crystal; method; result
Σ3 (110) twist grain boundary in Mo with O at interstitial site 1 and S at interstitial site 3; PET-MAD (a learned potential); "GB segregation energy E_seg per defect -1.52 eV; grain boundary excess volume 0.893 angstrom"
Si hopping along O-Si⁴⁺-S(for O) at a Si(001)/SiO2 interface, model A (around 32: Si-O-Si 167° and 165°) at -5.0% strain; PET-MAD (a learned potential); "formation energy (reference: atom in c-Si) 4.49 eV; diffusion barrier 0.211 eV"
Si⁰ → Si³⁺ → O diffusion pathway of Al at the rough Si(001)–SiO₂ boundary (entry 19, Si–Si = 2.35 Å, Si–O–Si = 140°); PET-MAD (a learned potential); "E_final − E_initial for the jump 1.22 eV; diffusion barrier 1.39 eV"
P for Si in plane 5 (site 3, with 4 Si as neighbours) at a contact of amorphous Ti0.50Si0.50 on Si, wide sample 3; a tunnelling model on HSE06 (VASP, unrelaxed); log₁₀ of the contact resistance-area product in Ω·cm² -9.46
substitutional sulfur on silicon site 2 of the film, surrounded by 2 Ge and 2 Si atoms, in sample 11 of an amorphous Ti₀.₅₀(Si,Ge)0.50 contact to Si₀.₅Ge₀.₅; PET-MAD (a learned potential, unrelaxed); segregation energy E_seg from the bulk -1.41 eV
silicon diffusion via Si⁰-Si²⁺-O at the +1.4% strained SiO₂/Si(001) interface (model B, entry 46, Si-Si bond length 2.34 Å, Si-O-Si bond angle 150°); HSE06 (CP2K, on relaxed structures); "formation energy (reference: atom in c-Si) 4.47 eV; E_final − E_initial for the jump -0.848 eV"
B hopping along Si²⁺-B(for O)-Si⁴⁺ at a Si(001)/SiO2 interface, model B (across 32: Si-O-Si 168°) at +7.0% strain; PET-MAD (a learned potential); "E_final − E_initial for the jump -0.188 eV; diffusion barrier 1.25 eV"
B hopping along O-Si⁴⁺-NH(for O) at a thick rough Si(001)/SiO2 interface, model C (around 15: Si-O-Si 134° and 142°) with charge +1; PET-MAD (a learned potential); "E_final − E_initial for the jump 0.220 eV; diffusion barrier 2.98 eV"